{"formula": "wurtzite AlN", "sg": "P63mc", "case": "Zr on Al's site, charge -1, spin 1, about C3v symmetry, nucleus: N with 3 Al at 1.85 Å and 1 Zr at 2.34 Å, 2.34 Å from the atom with the most spin", "xc": "r²SCAN on HSE06 geometries", "remark": "in a test radical the isotropic part was over 25% off the all-electron value", "a_iso(¹⁴N) [MHz]": -0.59, "¹⁴N anisotropic hyperfine constant b (A∥ = a + 2b) [MHz]": -0.44}
{"formula": "hexagonal gallium nitride", "case": "gallium-boron pair (Ga_i–B_Ga), charge 0, spin 1/2, about Cs symmetry, nucleus: N with 4 Ga at 1.92 to 1.96 Å, 3.92 Å from the atom with the most spin, mean of 2 alike", "xc": "r²SCAN on HSE06 geometries", "remark": "in a test radical the isotropic part was over 25% off the all-electron value", "a_iso(¹⁴N) [MHz]": 12.0, "¹⁴N anisotropic hyperfine constant b (A∥ = a + 2b) [MHz]": 1.85}
{"formula": "BN", "sg": "F-43m", "case": "C on B's site next to C on B's site, charge +1, spin 1/2, about Cs symmetry, nucleus: N with 1 C at 1.42 Å and 2 B at 1.53 Å, 2.09 Å from the atom with the most spin", "xc": "DD-PBE0 on HSE06 geometries", "a_iso(¹⁴N) [MHz]": 69.5, "¹⁴N anisotropic hyperfine constant b (A∥ = a + 2b) [MHz]": 9.05, "Voronoi atomic spin population ρ [electrons]": 0.158}
{"formula": "sinoite (disilicon dinitride oxide)", "case": "aluminum-aluminum pair (Al_Si–Al_Si), charge 0, spin 1, about C1 symmetry, nucleus: N with 2 Si at 1.76 to 1.77 Å and 1 Al at 1.89 Å, 2.91 Å from the atom with the most spin", "xc": "DD-PBE0 on HSE06 geometries", "a_iso(¹⁴N) [MHz]": 12.4, "¹⁴N anisotropic hyperfine constant b (A∥ = a + 2b) [MHz]": 18.6, "e²Qq/h (¹⁴N) [MHz]": 4.80, "Voronoi atomic spin population ρ [electrons]": 0.788}
{"formula": "β-silicon nitride", "case": "magnesium-boron pair (Mg_Si–B_Si), charge 0, spin 1/2, about C1 symmetry, nucleus: N with 2 Si at 1.63 to 1.66 Å and 1 Mg at 1.95 Å, 2.63 Å from the atom with the most spin", "xc": "HSE06 hybrid DFT", "a_iso(¹⁴N) [MHz]": 4.76, "¹⁴N anisotropic hyperfine constant b (A∥ = a + 2b) [MHz]": 2.47, "e²Qq/h (¹⁴N) [MHz]": 1.35, "asymmetry parameter η": 0.24, "Voronoi atomic spin population ρ [electrons]": 0.044, "s contribution to the site's PAW-sphere spin magnetisation [electrons]": 0.002}